[WC] CoFeNi2 in I4/mmm, +2.4% equibiaxial strain in (001): N(E) within ~0.2 eV of E_F = 0.778 states/eV per atom, mean Fermi velocity ⟨v_F⟩ = 3.046 10⁵ m/s, spin polarisation in the vicinity of the Fermi level = -60.37 %, largest local spin magnetic moment μ_spin = 2.822 μB
[LDA] Al5CoNbTi3 in P4mm: N(E) within ~0.2 eV of E_F = 0.737 states/eV per atom
[r2SCAN] Co3Ge3Pd2 in P3m1: N(E) within ~0.2 eV of E_F = 0.716 states/eV per atom, spin polarisation in the vicinity of the Fermi level = -56.74 %, largest local spin magnetic moment μ_spin = 1.622 μB
[r2SCAN] CuIrMoW in Pmm2: N(E) within ~0.2 eV of E_F = 0.637 states/eV per atom, mean Fermi velocity ⟨v_F⟩ = 4.292 10⁵ m/s
[r2SCAN+rVV10] Ca2O4W in I4/mmm: N(E) within ~0.2 eV of E_F = 0.322 states/eV per atom
[PBEsol] Nb2InO6 in C2/m, at 8 GPa: N(E) within ~0.2 eV of E_F = 0.466 states/eV per atom
[r2SCAN] AsBaSr in I4/mmm: N(E) within ~0.2 eV of E_F = 0.366 states/eV per atom
[vdW-DF] CoPd in Pmma, -1.5% equibiaxial strain in (001): N(E) within ~0.2 eV of E_F = 1.053 states/eV per atom, mean Fermi velocity ⟨v_F⟩ = 2.771 10⁵ m/s, spin polarisation in the vicinity of the Fermi level = -76.98 %, largest local spin magnetic moment μ_spin = 1.846 μB [experiment: unstrained CoPd (phase not stated): ordered moment = 2 μB (for Co, neutron diffraction)]